Simulation summary

triclinic Bi₃O₁₂SbW₂ (P1, #1) | r2SCAN | powder SHG coefficient 8.67 pm/V | maximum SHG coefficient d for parallel pump and harmonic polarizations 11.7 pm/V | Miller's delta 0.086 pm/V
triclinic silver zinc gallium sulfide AgZn₃GaS₅ (P1, #1) | r2SCAN | powder SHG coefficient 6.89 pm/V | maximum SHG coefficient d for parallel pump and harmonic polarizations 14.5 pm/V | Miller's delta 0.067 pm/V
rhombohedral ordered Cd₀.₈Zn₀.₂Se (R3m, #160) | r2SCAN | powder SHG coefficient 26.2 pm/V | maximum SHG coefficient d for parallel pump and harmonic polarizations 43.4 pm/V | Miller's delta 0.153 pm/V
rhombohedral zinc beryllium sulfide Zn₃BeS₄ (R3m, #160) | r2SCAN | powder SHG coefficient 6.03 pm/V | maximum SHG coefficient d for parallel pump and harmonic polarizations 8.86 pm/V | Miller's delta 0.076 pm/V